Calculated properties

## R3m-phase InGaZnO4 doped on the In site at Ti/(Ti + In) = 25 at.% (3.1×10²¹ Ti atoms/cm³), gallium and zinc occupying different crystal layers, neutral dopant superlattice, r2SCAN cell parameters of the undoped host, SOC excluded
LAK on r²SCAN geometries results
remark: not checked against measurements; dopant states pin the Fermi level, so the carrier count is an estimate
energy shift of the top of the valence band on doping, with the cores of the host atoms lined up: 0.017 eV
Bloch character retained by the valence band edge: 98 %
atom-projected weight of Ti at the valence band edge EV: 0.1 %
valence-band-edge spin splitting ΔEv (minority − majority): 0.000 eV
conduction-band shift ΔEc relative to the undoped crystal, aligned at the host cores: 0.233 eV
spectral weight retained by the conduction band edge: 88 %

## heavily Ga-doped Si3Ge (P-4m2) with 1.04% substitution on the Si sublattice (3.8×10²⁰ cm⁻³), ordered alloy, periodic array of neutral dopants, site beside 2 Si and 2 Ge, at the undoped r2SCAN lattice, site symmetry mm2, no spin-orbit coupling
r2SCAN meta-GGA results
remark: not checked against measurements; another form is close in energy, and other methods may prefer it
energy shift of the top of the valence band on doping, with the cores of the host atoms lined up: 0.076 eV
Bloch character retained by the valence band edge: 94 %
atom-projected weight of Ga at the valence band edge EV: 3.1 %
conduction-band shift ΔEc relative to the undoped crystal, aligned at the host cores: 0.029 eV
spectral weight retained by the conduction band edge: 99 %
gallium character of the conduction band edge: 0.5 %

## N-doped 4H-SiC (P6₃mc, 1.3×10²¹ cm⁻³, 2.78% of C sites substituted), neutral dopants periodically arranged on hexagonal sites (4 Si neighbors, symmetry 3m), undoped lattice constants from r2SCAN, SOC omitted
LAK on r²SCAN geometries results
remark: not checked against measurements; another form is close in energy, and other methods may prefer it
energy shift of the top of the valence band on doping, with the cores of the host atoms lined up: -0.055 eV
Bloch character retained by the valence band edge: 95 %
atom-projected weight of N at the valence band edge EV: 0.7 %
conduction-band shift ΔEc relative to the undoped crystal, aligned at the host cores: -0.058 eV
spectral weight retained by the conduction band edge: 100 %
nitrogen character of the conduction band edge: 1.2 %

## 1.85 at.% Al-substituted Ge (Fd-3m, impurity density 8.1×10²⁰ cm⁻³), neutral dopants in a periodic supercell, undoped r2SCAN lattice parameters, without SOC, CBM taken at L
r2SCAN meta-GGA results
remark: not checked against measurements
energy shift of the top of the valence band on doping, with the cores of the host atoms lined up: 0.087 eV
Bloch character retained by the valence band edge: 97 %
atom-projected weight of Al at the valence band edge EV: 1.7 %
conduction-band shift ΔEc relative to the undoped crystal, aligned at the host cores: 0.076 eV
spectral weight retained by the conduction band edge: 97 %
aluminum character of the conduction band edge: 0.5 %

## SnO2:Ce (P42/mnm, 2.08% of Sn sites, [Ce] = 5.7×10²⁰ cm⁻³), periodically doped with neutral impurities, r2SCAN cell parameters from before doping, excluding SOC
LAK on r²SCAN geometries results
remark: not checked against measurements
energy shift of the top of the valence band on doping, with the cores of the host atoms lined up: -0.005 eV
Bloch character retained by the valence band edge: 99 %
atom-projected weight of Ce at the valence band edge EV: 0.0 %
conduction-band shift ΔEc relative to the undoped crystal, aligned at the host cores: 0.120 eV
spectral weight retained by the conduction band edge: 95 %
cerium character of the conduction band edge: 0.1 %

## SiGe (F-43m) with Ga on 6.25% of the Ge sites (1.5×10²¹ cm⁻³), ordered alloy, periodic array of neutral dopants, at the undoped r2SCAN lattice, no spin-orbit coupling
HSE06 on r²SCAN geometries results
remark: not checked against measurements
energy shift of the top of the valence band on doping, with the cores of the host atoms lined up: 0.179 eV
Bloch character retained by the valence band edge: 97 %
atom-projected weight of Ga at the valence band edge EV: 5.7 %
conduction-band shift ΔEc relative to the undoped crystal, aligned at the host cores: 0.083 eV
spectral weight retained by the conduction band edge: 99 %
gallium character of the conduction band edge: 2.4 %

## 2H-WS2 (P63/mmc) with Ta on 4.17% of the W sites (7.7×10²⁰ cm⁻³), bulk layered crystal, periodic array of neutral dopants, at the undoped r2SCAN+rVV10 lattice, no spin-orbit coupling
HSE06 on r²SCAN+rVV10 geometries results
remark: not checked against measurements
energy shift of the top of the valence band on doping, with the cores of the host atoms lined up: 0.129 eV
Bloch character retained by the valence band edge: 97 %
atom-projected weight of Ta at the valence band edge EV: 3.0 %
conduction-band shift ΔEc relative to the undoped crystal, aligned at the host cores: 0.042 eV
spectral weight retained by the conduction band edge: 98 %
tantalum character of the conduction band edge: 0.6 %

## R3m-phase InGaZnO4 doped on the Zn site at Sr/(Sr + Zn) = 25 at.% (3.1×10²¹ Sr atoms/cm³), gallium and zinc occupying different crystal layers, neutral dopant superlattice, r2SCAN cell parameters of the undoped host, SOC excluded
r2SCAN meta-GGA results
remark: not checked against measurements
energy shift of the top of the valence band on doping, with the cores of the host atoms lined up: -0.265 eV
Bloch character retained by the valence band edge: 72 %
atom-projected weight of Sr at the valence band edge EV: 2.0 %
conduction-band shift ΔEc relative to the undoped crystal, aligned at the host cores: 0.169 eV
spectral weight retained by the conduction band edge: 90 %
strontium character of the conduction band edge: 1.2 %

## heavily silicon-doped GaAs (F-43m, 1.4×10²¹ dopant atoms/cm³ on 6.25% of the arsenic sites), periodically doped with neutral impurities, r2SCAN cell parameters from before doping, excluding SOC
LAK on r²SCAN geometries results
remark: not checked against measurements
energy shift of the top of the valence band on doping, with the cores of the host atoms lined up: 0.182 eV
Bloch character retained by the valence band edge: 95 %
atom-projected weight of Si at the valence band edge EV: 6.2 %
conduction-band shift ΔEc relative to the undoped crystal, aligned at the host cores: 0.183 eV
spectral weight retained by the conduction band edge: 95 %
silicon character of the conduction band edge: 1.7 %

## InGaZnO4 (R3m) with Hf on 11.1% of the In sites (1.4×10²¹ cm⁻³), crystal with Ga and Zn in separate layers, periodic array of neutral dopants, at the undoped r2SCAN lattice, site symmetry m, no spin-orbit coupling
LAK on r²SCAN geometries results
remark: not checked against measurements; another form is close in energy, and other methods may prefer it
energy shift of the top of the valence band on doping, with the cores of the host atoms lined up: 0.013 eV
Bloch character retained by the valence band edge: 99 %
atom-projected weight of Hf at the valence band edge EV: 0.0 %
conduction-band shift ΔEc relative to the undoped crystal, aligned at the host cores: 0.054 eV
spectral weight retained by the conduction band edge: 99 %
hafnium character of the conduction band edge: 1.2 %

## ZnO (P63mc) with Cd on 6.25% of the Zn sites (2.6×10²¹ cm⁻³), periodic array of neutral dopants, at the undoped r2SCAN lattice, no spin-orbit coupling
HSE06 on r²SCAN geometries results
remark: not checked against measurements
energy shift of the top of the valence band on doping, with the cores of the host atoms lined up: 0.063 eV
Bloch character retained by the valence band edge: 92 %
atom-projected weight of Cd at the valence band edge EV: 2.9 %
conduction-band shift ΔEc relative to the undoped crystal, aligned at the host cores: -0.078 eV
spectral weight retained by the conduction band edge: 99 %
cadmium character of the conduction band edge: 6.7 %

## GaN:Se (P6_3mc, N_Se = 9.2×10²⁰ cm⁻³, substitutional on 2.08% of the N sublattice), periodically doped with neutral impurities, r2SCAN cell parameters from before doping, excluding SOC
HSE06 on r²SCAN geometries results
remark: not checked against measurements
energy shift of the top of the valence band on doping, with the cores of the host atoms lined up: -0.011 eV
Bloch character retained by the valence band edge: 98 %
atom-projected weight of Se at the valence band edge EV: 2.5 %
conduction-band shift ΔEc relative to the undoped crystal, aligned at the host cores: -0.105 eV
spectral weight retained by the conduction band edge: 97 %
selenium character of the conduction band edge: 0.7 %

## F-43m InAs host with carbon incorporated at 3.7% of the indium lattice positions (6.6×10²⁰ cm⁻³), ordered neutral dopants, r2SCAN+rVV10 lattice parameters of the pristine host, spin-orbit coupling neglected
TASK on r²SCAN geometries results
remark: not checked against measurements; its carriers are neither clearly free nor bound
energy shift of the top of the valence band on doping, with the cores of the host atoms lined up: -0.022 eV
Bloch character retained by the valence band edge: 94 %
atom-projected weight of C at the valence band edge EV: 0.3 %